Compound, Symmetry, Case, Theory, Result
LaScO2, R-3m, -, MS-B86bl, V/N 20 Å^3/atom
NbRuC, P3m1, -, PET-MAD-S 1.6 (machine-learned potential), heat of formation -0.1 eV per atom
Mg2NiO3, Immm, -1% uniaxial strain along [100], DFT-HSE06, net spin moment 0.0 μB/atom
TaRuIrCo, Pmmm, -, PET-OMat-S (machine-learned potential), frequency of the lowest Γ-point optical mode (negative values denote imaginary frequencies) 115.9 cm⁻¹
Pb2GeSiO8, C2/m, -, DFT-PBEsol, frequency of the lowest Γ-point optical mode (negative values denote imaginary frequencies) 66.08 cm⁻¹
BaRh3B2, P6/mmm, -1% biaxial strain in the (0001) plane, DFT-PBEsol, frequency of the lowest Γ-point optical mode (negative values denote imaginary frequencies) 87.42 cm⁻¹
Cd3HgZn2TeSe5, Cm, -, DFT-HSE06, mass density 5.883 g/cm3; mean nearest-neighbour (NN) spacing 2.566 Å; cell parameter a 18.75 Å; cell length b 4.293 Å; c-axis lattice parameter 8.581 Å; β (conventional cell) 103.3 degrees
In2Al5Sb7, R3m, -, PET-MAD-S 1.6 (machine-learned potential), frequency of the lowest Γ-point optical mode (negative values denote imaginary frequencies) 22.80 cm⁻¹; mean phonon thermal conductivity κph at a temperature of 300 K 14.56 W/m-K; phonon thermal conductivity perpendicular to the c-axis at 300 K 16.52 W/m-K; κL along the c axis at 300 K 10.64 W/m-K; average κL at 300 K (isotopically pure) 14.75 W/m-K